Calculated properties

DFT-PBEsol gives SrHfO3 perovskite (2 Na_Sr + 1 O vacancy per 8 f.u.) (most stable configuration found, stress-free, Pm symmetry, pseudocubic setting (a ≤ b ≤ c)) (remark: the same calculation in r2SCAN+rVV10 missed its lab check) a soft-mode frequency (E ∥ a) of 73 cm^-1, a soft-mode frequency along the b axis of 204 cm^-1, a c-axis soft-mode frequency of 89 cm^-1, a soft-mode dielectric strength normalised to the sum over all polar phonons (E ∥ a) of 0.15, a fraction of the b-axis ionic permittivity due to the soft mode of 0.16 and a soft-mode dielectric strength normalised to the sum over all polar phonons (E ∥ c) of 0.14.
r2SCAN+rVV10 predicts that perovskite CaTiO3 with 4 Na for Ca and 4 Ta for Ti in 8 formula units (one quasi-random cell, stress-free, space group P1, pseudocubic axes a ≤ b ≤ c) (remark: this method missed its lab check; the perovskite cell's tilts and polarity may come from its cation order; the cell is polar, so this may be a frozen ferroelectric's response; its force constants are noisier than usual) has a soft-mode frequency (E ∥ a) of 81 cm^-1, a soft-mode frequency along the b axis of 64 cm^-1, a c-axis soft-mode frequency of 100 cm^-1, a soft-mode dielectric strength normalised to the sum over all polar phonons (E ∥ a) of 0.12, a fraction of the b-axis ionic permittivity due to the soft mode of 0.24 and a soft-mode dielectric strength normalised to the sum over all polar phonons (E ∥ c) of 0.14.
DFT-PBEsol gives Hf-site co-substituted SrHfO3 perovskite (1 Zn + 2 Ta, 8-f.u. cell) (minimum-energy configuration among those sampled, fully optimized, P-1 symmetry, a ≤ b ≤ c in pseudocubic notation) (remark: the same calculation in r2SCAN+rVV10 missed its lab check) a soft-mode frequency (E ∥ a) of 198 cm^-1, a soft-mode frequency along the b axis of 129 cm^-1, a c-axis soft-mode frequency of 156 cm^-1, a soft-mode dielectric strength normalised to the sum over all polar phonons (E ∥ a) of 0.13, a fraction of the b-axis ionic permittivity due to the soft mode of 0.12 and a soft-mode dielectric strength normalised to the sum over all polar phonons (E ∥ c) of 0.12.
DFT (LDA) predicts that perovskite SrTiO3 with 6 Ba for Sr and 6 Hf for Ti in 8 formula units (one quasi-random cell, stress-free, space group Cm, pseudocubic axes a ≤ b ≤ c) (remark: the same calculation in r2SCAN+rVV10 missed its lab check; the cell is polar, so this may be a frozen ferroelectric's response; omits the quantum motion that keeps real SrTiO3 non-polar) has a soft-mode frequency (E ∥ a) of 168 cm^-1, a soft-mode frequency along the b axis of 168 cm^-1, a c-axis soft-mode frequency of 69 cm^-1, a soft-mode dielectric strength normalised to the sum over all polar phonons (E ∥ a) of 0.16, a fraction of the b-axis ionic permittivity due to the soft mode of 0.16 and a soft-mode dielectric strength normalised to the sum over all polar phonons (E ∥ c) of 0.17.
DFT-PBEsol gives a (001) superlattice of anatase TiO2 and SnO2 (2 and 1 cation planes in turn, stress-free, space group I41/amd, the ideal anatase cell's axes a ≤ b) (remark: the same calculation in r2SCAN+rVV10 missed its lab check) a soft-mode frequency (E ∥ a) of 109 cm^-1, a soft-mode frequency along the b axis of 109 cm^-1, a c-axis soft-mode frequency of 392 cm^-1, a soft-mode dielectric strength normalised to the sum over all polar phonons (E ∥ a) of 0.55, a fraction of the b-axis ionic permittivity due to the soft mode of 0.55 and a soft-mode dielectric strength normalised to the sum over all polar phonons (E ∥ c) of 0.81.
r2SCAN+rVV10 predicts that CaTiO3 (perovskite, 8 f.u. cell, 1 In in place of Ti, 1 F in place of O) (lowest-energy config. found, stress = 0, SG P1, pseudocubic a ≤ b ≤ c) (remark: this method missed its lab check; functionals disagree on how polar it is; the cell is polar, so this may be a frozen ferroelectric's response) has a soft-mode frequency (E ∥ a) of 91 cm^-1, a soft-mode frequency along the b axis of 86 cm^-1, a c-axis soft-mode frequency of 91 cm^-1, a soft-mode dielectric strength normalised to the sum over all polar phonons (E ∥ a) of 0.45, a fraction of the b-axis ionic permittivity due to the soft mode of 0.18 and a soft-mode dielectric strength normalised to the sum over all polar phonons (E ∥ c) of 0.18.
DFT-PBEsol predicts that rutile TiO2 with 1 Ti replaced by Ga and 1 by Sb in a supercell of 16 formula units (lowest-energy configuration found, zero stress, Fmm2, ideal rutile axes a ≤ b) (remark: the same calculation in r2SCAN+rVV10 missed its lab check; the cell is polar, so this may be a frozen ferroelectric's response; its symmetry isn't settled; undoped rutile TiO2 comes out much too soft) has a soft-mode frequency (E ∥ a) of 16 cm^-1, a soft-mode frequency along the b axis of 16 cm^-1, a c-axis soft-mode frequency of 32 cm^-1, a soft-mode dielectric strength normalised to the sum over all polar phonons (E ∥ a) of 0.72, a fraction of the b-axis ionic permittivity due to the soft mode of 0.72 and a soft-mode dielectric strength normalised to the sum over all polar phonons (E ∥ c) of 0.86.
r2SCAN+rVV10 gives perovskite KTaO3 with 4 Na for K in 8 formula units (one quasi-random cell, stress-free, space group Pmm2, pseudocubic axes a ≤ b ≤ c) (remark: this method missed its lab check; functionals give different space groups; its force constants are noisier than usual; the soft mode is very sensitive to the pseudopotentials) a soft-mode frequency (E ∥ a) of 101 cm^-1, a soft-mode frequency along the b axis of 64 cm^-1, a c-axis soft-mode frequency of 85 cm^-1, a soft-mode dielectric strength normalised to the sum over all polar phonons (E ∥ a) of 0.83, a fraction of the b-axis ionic permittivity due to the soft mode of 0.81 and a soft-mode dielectric strength normalised to the sum over all polar phonons (E ∥ c) of 0.44.